First-principles data

Crystal; Symmetry; Method; Remark; Alloy formation enthalpy from the Cmmm parent compounds TaCo5 and NbCo5 [meV atom⁻¹]
monoclinic Co10NbTa; C2/m, no. 12; SCAN+rVV10; doubtful: it includes the strain energy of another functional's geometry; 0.093